DFT results

r2SCAN predicts that Mn5 Ta4 Zr1 (P4/mmm, tetragonal) has a calculated E_g^SOC of 0.00 eV.

r2SCAN predicts that MgPt5Ge (P4/mmm) has a calculated E_g^SOC of 0.00 eV.

r2SCAN gives Fe9 Hf1 Y2 (R-3m, rhombohedral) a calculated E_g^SOC of 0.00 eV.

r2SCAN+rVV10 predicts that Bi3 Pt4 Sn1 Sr2 (P-4m2, tetragonal) has a calculated E_g^SOC of 0.00 eV.

r2SCAN predicts that La8 Ni1 Sn2 (C2/m, monoclinic) has a calculated E_g^SOC of 0.00 eV.

r2SCAN+rVV10 predicts that Bi1 Sb5 Y6 (C2/m, monoclinic) has a calculated E_g^SOC of 0.00 eV.

r2SCAN gives Pt1 Rh1 Sc1 Y1 (P4mm, tetragonal) a calculated E_g^SOC of 0.00 eV.

r2SCAN gives Fe1 Hf2 Ru1 (P4/mmm, tetragonal) a calculated E_g^SOC of 0.00 eV.

HSE06 predicts that La4 S1 Se1 Te2 (P2/m, monoclinic) has a calculated E_g^SOC of 0.00 eV.

r2SCAN predicts that Sc5Au6Al (Immm) has a calculated E_g^SOC of 0.00 eV.

HSE06 gives Mg2 N3 W1 (C2/c, monoclinic) a calculated E_g^SOC of 0.00 eV.

r2SCAN+rVV10 gives Ca2Y3Te6 (C2/m) a calculated E_g^SOC of 0.00 eV.

r2SCAN predicts that Hf2 In1 Pt9 (P4/mmm, tetragonal) has a calculated E_g^SOC of 0.00 eV.

r2SCAN gives Au1 Sn1 (P2_1/m, monoclinic) a calculated E_g^SOC of 0.00 eV. Measurements on Au1 Sn1 (B8_1, P63/mmc) find a band gap of 0 eV (a metal, no gap).

r2SCAN gives NiAuSn2 (P-3m1) a calculated E_g^SOC of 0.00 eV.

r2SCAN gives Ce2 N2 Pu1 Se2 (C2/m, monoclinic) a calculated E_g^SOC of 0.00 eV.

r2SCAN gives Bi1 Co2 Sc6 (Immm, orthorhombic) a calculated E_g^SOC of 0.00 eV.

r2SCAN gives Y2Au3Al6 (P-62m) a calculated E_g^SOC of 0.00 eV.

HSE06 predicts that F15 Y1 Zr3 (P-1, triclinic) has a calculated E_g^SOC of 8.11 eV.

HSE06 predicts that AcCCl (C2/m) has a calculated E_g^SOC of 0.00 eV.

r2SCAN predicts that Pd2 Pt9 Ti1 (P4/mmm, tetragonal) has a calculated E_g^SOC of 0.00 eV.

HSE06 gives P1 Te3 Zr3 (P2_1/m, monoclinic) a calculated E_g^SOC of 0.00 eV.

r2SCAN predicts that Hf8 In1 Pd3 (P4/mmm, tetragonal) has a calculated E_g^SOC of 0.00 eV.

r2SCAN predicts that Au3 Bi1 Ga2 (Pmmn, orthorhombic) has a calculated E_g^SOC of 0.00 eV.